Formula	Space group	Case	Method	Remark	Result
bare CoSi2(111), ending in a Si-Co-Si trilayer	-	surface Co atom (bonded to 7 Si, and to Si of the adsorbate; 0.6 Å below the adsorbate-free surface's top heavy atom) beside reacted SiI4 (split into I2Si (on Co and Si) and 2 × I (on Co and Si)), coverage 0.91 per nm²	PBEsol ΔSCF on r2SCAN+rVV10 geometries	its lab check passed, but had no case like this; other products may be lower	Co 2p3/2 relative binding energy (substrate line set to zero) 0.10 eV
amorphous Ga2O3	-	O atom (neighbours Ga at 1.85 Å (which has 5 O), Ga at 1.90 Å (5 O), Ga at 1.94 Å (4 O); 2.62 Å from the defect) at interstitial H (charge -1; as H on metal; nearest metals Ga at 1.7 Å, Ga at 1.8 Å, Ga at 2.6 Å, Ga at 2.9 Å and Ga at 3.2 Å)	DFT-r2SCAN	not checked against measurements; a learned potential made the glass; usually not the lowest form at this charge; without the cell's charged background, about 0.2 eV higher per unit of positive charge; with the core hole its sign may differ	O 1s binding energy shift without final-state effects, relative to the O average in the defect-free film -0.57 eV; initial-state contribution to the O 1s binding energy shift, referenced to the same atom with no defect present -1.37 eV
single W adatom on the Mo(110) surface alloy with 25 at.% Pb in the outermost layer	-	-	transition-state theory on RPBE with r2SCAN+rVV10's prefactor	not checked against measurements; the adatom is metastable, as it's lower once it enters or rearranges the surface; the added element's arrangement is assumed; the prefactor is assumed, and may be tenfold off	exchange rate per path with a surface atom at 25 °C 7.3e-13 s⁻¹; exchange rate per path with a surface atom at 100 °C 6.5e-08 s⁻¹; exchange rate per path with a surface atom at 250 °C 0.028 s⁻¹; exchange rate per path with a surface atom at 400 °C 38 s⁻¹
gaseous SiH3(tBu)	-	name: (tert-butyl)silane	binary-encounter-Bethe (BEB) theory on G0W0 levels//ωB97X-D3(BJ)	not checked against measurements	kiz (Maxwellian, Te = 2 eV) 2.8e-16 m³/s; kiz (Maxwellian, Te = 3 eV) 2.7e-15 m³/s; kiz (Maxwellian, Te = 5 eV) 2e-14 m³/s; kiz (Maxwellian, Te = 10 eV) 1.1e-13 m³/s
bare Pd(111)	-	Cl atom (in Cl3Si; bonded to Si; one of 2 alike) of reacted SiCl4 (split into Cl3Si (on Pd) and Cl (on Pd)), coverage 0.95 per nm²	RPBE ΔSCF on r2SCAN+rVV10 geometries	not checked against measurements; other products may be lower	BE(Cl 2p3/2) + Φ(adsorbate-free surface) − BE(Cl 2p3/2, Cl bonded to Si in SiCl4 gas) -3.21 eV
amorphous InGaZnO4 with a low mass density of 4.75 g cm⁻³	-	Zn atom (neighbours O at 1.93, 1.93 and 2.00 Å; H at 1.75 Å; nearest metal Ga at 2.85 Å; 1.75 Å from the defect) at an O vacancy holding one H (charge 0; as H on metal; the missing O was bonded to 3 In; nearest metals In at 1.8 Å, In at 2.0 Å, In at 2.2 Å, Zn at 3.1 Å and Zn at 3.3 Å)	HSE06 on r2SCAN geometries	not checked against measurements; a learned potential made the glass; it may ionize in a larger cell; the isotropic part lacks core polarization; this form is never the stable one in HSE06	isotropic ⁶⁷Zn hyperfine coupling constant 59.5 MHz; ⁶⁷Zn hyperfine principal value (smallest in magnitude) 55.2 MHz; intermediate-magnitude principal component of the zinc-67 hyperfine interaction 55.3 MHz; largest-magnitude principal component of the zinc-67 hyperfine interaction 67.9 MHz
3C-SiC	F-43m	interstitial Co, charge +1, 2 unpaired electrons, no free-carrier scattering	r2SCAN + T-matrix and Boltzmann transport	this method missed its lab check on dopants that give free carriers; the defect's scattering is probably a little low; leaves out scattering by the defect's spin or reorientation; may not be converged in the phonon mesh	κL at room temperature with 1 × 10¹⁷ defects/cm³ 502 W m-1 K-1; lattice component of the thermal conductivity at room temperature with 1 × 10¹⁸ defects per cm³ 478 W m-1 K-1; κ_lat(300 K) at a defect concentration of 1×10¹⁹ cm⁻³ 380 W m-1 K-1; lattice thermal conductivity at room temperature for a defect concentration of 1 × 10²⁰ cm⁻³ 206 W m-1 K-1
alpha-quartz GeO2	P3_121	germanium-site aluminum (Al_Ge), M_tot = 2 μ_B at q = +1, M_tot = 1 μ_B at q = 0, metastable state at q = +1	HISS	such barriers missed their lab check, and real ones can be far lower	hole capture barrier from Marcus theory (initial charge state 0) 0.02 eV
gaseous RhCl3	-	name: rhodium trichloride	G0W0@ωB97X-D3(BJ)//ωB97X-D3(BJ)	not checked against measurements; a ground state's spin is unsure	EB of occupied level 7 (numbered from the HOMO, degenerate levels grouped) 14.3 eV; EB of occupied level 8 (numbered from the HOMO, degenerate levels grouped) 25.1 eV; EB of occupied level 9 (numbered from the HOMO, degenerate levels grouped) 25.3 eV
interstitial F in the subsurface of Sc-terminated ScSi(010)	-	b > a > c, F at 1.7 atoms nm⁻², most stable site, depth 2.15 to 4.3 Å	rev-vdW-DF2	this method missed its lab check on pure metals	reaction energy for HF(g) → F(absorbed) + ½ H2(g) (negative if exothermic) -0.67 eV; E − E(F on surface) 1.64 eV
Si0.5Ge0.5(100)-(2×1), with one Cl on each dimer atom	-	surface Si atom (bonded to Si and 2 Ge, and to O of the adsorbate; 2.1 Å below the adsorbate-free surface's top heavy atom) beside reacted MoO2Cl2 (turned into Cl3MoO2 (with Cl from the slab, on Si)), coverage 0.82 per nm²	r2SCAN+rVV10	one random arrangement of the alloy; other products may be lower	d(Si–Si) 2.37 Å; smallest bond length d(Si–Ge) 2.40 Å; largest bond length d(Si–Ge) 2.46 Å; r(Si_surf–O_ads) 1.64 Å
bare rutile-phase SnO2(110) slab	-	reaction Sn(dmae)* + Hdmae(g) → Sn(dmae)2* + H* (on O) (dmae = 2-dimethylaminoethoxide) at a top Sn atom (originally bonded to 5 O), 1.29 nm² surface cell	rev-vdW-DF2//r2SCAN+rVV10	not checked against measurements; a state may be metastable; crowded by its periodic images; sensitive to the slab's thickness	ΔE_uptake of the ligand -0.10 eV